With PBEsol, we obtain for C3Si5 (space group P3m1) a formation energy per atom of 0.49 eV per atom.

With PBE, we obtain for Ti4LaCa2NaO12 (space group P-42m) a formation energy per atom of -3.07 eV per atom.